First-principles data

* FeCo2SbO6 in R3: r²SCAN+U V/N 11 Å3/atom